Within PW91, Bi substituting for Zn (6-fold site) in Zn2Sn3O8 (space group P63mc) (1 in 4) (remark: doubtful: it includes the strain energy of another functional's geometry) is found to have a substitution energy of 1.3 eV.

A B substitutional on Ge (B_Ge) in GeC7 (space group P-43m) (on 1 of 8 sublattice sites) was studied in DFT (PBEsol) (remark: doubtful: it includes the strain energy of another functional's geometry), where its substitution energy equals -4.5 eV.